Computed values

## substitutional Sc on Al sites at the Σ5 (210)[001] STGB in L1₂ Al$_{3}$Sc, areal solute density 0.89 atoms/nm²
r2SCAN meta-GGA results
remark: not checked against measurements
E$_{seg}$ (best site, relative to the matching site in bulk Al$_{3}$Sc, negative if bound): -0.58 eV